Computed values

Compound	Space group	Case	Method	Remark	Result
cubic diamond (C)	-	beryllium on a lattice site adjacent to nitrogen on a lattice site, charge +1, spin 1, about C3v symmetry, nucleus: C with 4 C at 1.54 Å, 3.8 Å from the atom with the most spin, mean of 6 alike	HSE06 hybrid DFT	-	isotropic ¹³C hyperfine coupling constant 1.06 MHz; b(¹³C) (where A∥ = a + 2b) 0.82 MHz; spin density integrated over the atom's Voronoi cell 0.009 electrons; integrated s spin density inside the atomic PAW sphere 0.001 electrons; p-projected spin magnetization within the atom's PAW sphere 0.007 electrons
YAG (Y₃Al₅O₁₂)	Ia3̄d	sodium atom occupying an yttrium lattice site	DD-RSH-CAM	-	Na–O nearest-neighbour bond length for charge +1 2.32 Å; off-center displacement of Na (charge state +1) 0.18 Å
amorphous Al2O3 on monolayer WSe2	-	Al atom (bonded to 4 O at 1.68 to 1.84 Å; 1.7 Å from the defect's centre; 2.4 Å into the amorphous Al2O3 from the interface) at an O dangling bond (backed by two Al) (charge -1; 1.5 Å into the amorphous Al2O3 from the interface) in a stack	HSE06 ΔSCF on HSE06+D3(BJ) geometries	atoms' shifts narrowly missed their lab check; one small model of the interface; the frozen core made Al's shifts 12% off in test molecules	Al 2p CLS vs. mean BE inside defect-free a-Al₂O₃ -0.81 eV
monoclinic Ga₂O₃	-	lead atom occupying a gallium lattice site, on Ga bonded to 6 O at 2.00 Å on average, magnetization 1 μB per cell at charge 0 and 0 μB per cell at charge -1	HISS + one-dimensional multiphonon theory with HSE06 coupling	one charge is never the lowest (negative U); such values missed their lab check badly, and real capture can be far faster	direct multiphonon-emission cross section for conduction-band electron capture at 300 K, q = 0 1.5e-13 cm²
reaction Al(CH₃)₃* → Al(CH₃)₂* + CH₃* on Al/Ir-terminated IrAl(110) precovered with 7.8 Cl per nm²	-	1.02 nm² of surface per periodic cell	optB88-vdW//rev-vdW-DF2	this method puts whole depositions too far uphill; the layer rearranges into a higher form than its reference, and a lower one may exist; it may split as it lands	reaction energy with each species adsorbed separately -0.01 eV
the reaction Rh(hfac)(CO)2* → Rh(CO)2* + hfac* on Rh(211) precovered with 1.1 hfac per nm²	-	1.78 nm² cell, hfac: hexafluoroacetylacetonate	optB88-vdW//rev-vdW-DF2	the same calculation in rev-vdW-DF2 missed its lab check on clean surfaces' barriers; DFT didn't follow the whole path; it binds differently on the clean surface; the clean surface's value is doubtful	change in apparent activation energy relative to the clean surface, both measured from the gas phase 1.42 eV
amorphous InZnO_x (In/Zn = 1/2)	-	In atom (bonded to 4 O; to 5 O without the defect; 2.76 Å from the defect) at an O vacancy (charge +2; the missing O was bonded to 1 In and 3 Zn; nearest metals Zn at 2.0 Å, Zn at 2.1 Å, Zn at 2.5 Å, In at 2.8 Å and In at 2.9 Å)	HSE06 on r²SCAN geometries	such values missed their lab check, which had only other elements; a learned potential made the glass; includes a lasting rearrangement of the glass	C_Q(¹¹⁵In) 222 MHz
C substituting for Si near the interface of nitrided SiO₂ with 4H-SiC(112̄0)	-	3-C, 1-N bonded site in 4H-SiC, 2.3 Å from interface 1	HSE06 hybrid DFT	one site in one model	net spin magnetic moment in charge state 0 0.00 Bohr magnetons; length of the shortest bond formed by the C atom, with N, charge state 0 1.549 Å; IAO charge of the C atom, charge state 0 0.19 e
polar orthorhombic (Pca21) Hf₀.₇₅Zr₀.₂₅O₂ with Ge on 6.25% of the cation sites	-	at zero stress, single quasirandom Hf₂₃Zr₇Ge₂O₆₄ supercell without domain walls, tensor axes: 1 long axis, 3 along P (P = 0 in fluorite)	r2SCAN meta-GGA	not checked against measurements; uncertain, as one strain is very soft	piezoelectric tensor component d33 -2.3 pm/V; piezoelectric tensor component d31 -9.5 pm/V; piezoelectric tensor component d32 -1.0 pm/V; piezoelectric tensor component d15 -10.9 pm/V; piezoelectric tensor component d24 8.7 pm/V
the aqueous oxidation of the Si-Si bond of SiH(OSiH3)(SiH3)-SiH3 (a cluster model of silicon's native oxide) by H2O2 with F⁻	-	3 further explicit waters, etchant at 1 mol/L, its parts already together, multistep oxidation	LC-ωPBE-D3(BJ)/SMD//B3LYP-D4	this method missed its lab check	Gibbs free energy of the reactant complex relative to the separated reactants at 25 °C 25.5 kJ mol⁻¹; G(TS1) − G(separated reactants) for Si–O bond formation with H transfer at 25 °C 47.2 kJ mol⁻¹; free energy of the adduct intermediate relative to the isolated reactants at 25 °C 47.8 kJ mol⁻¹; Gibbs energy at 25 °C of the second activated complex (formation of Si–O, scission of Si–Si and O–O, transfer of hydrogen) taking the separated reactants as zero 100.0 kJ mol⁻¹; ΔGPC relative to isolated reactants (T = 25 °C) -497.6 kJ mol⁻¹
amorphous Ga-Zn oxide (Ga:Zn = 5:1)	-	O atom (neighbours Ga at 1.87 Å (which has 4 O), Ga at 1.88 Å (4 O), Zn at 1.93 Å (4 O); 2.53 Å from the defect) at an O vacancy (charge 0; the missing O was bonded to 2 Ga and 1 Zn; nearest metals Ga at 1.6 Å, Ga at 1.6 Å, Zn at 2.3 Å, Ga at 2.9 Å and Ga at 3.2 Å)	r²SCAN ΔSCF	not checked against measurements; a learned potential made the glass	XPS chemical shift ΔEb of the O 1s level relative to its mean in the defect-free film 0.31 eV
aqueous-phase scission of the silicon–oxygen bond in Si(OH)₂F-OSiH₃ (a molecular model for SiO₂) by H₃PO₄	-	no extra explicit H2O, [etchant] = 1 M, associative mechanism	ωB97M-V/SMD//B3LYP-D4	this method missed its lab check	ΔGPC relative to isolated reactants (T = 25 °C) 33.0 kJ mol⁻¹